Crystal  Symmetry  Method  Remark  Energy relative to the composition-weighted average of Pb4CdTe5 and Pb4CdSe5 in their I4/m forms [meV per atom]
Pb4CdTeSe4  I4/m  B1WC  doubtful: it includes the strain energy of another functional's geometry  12.76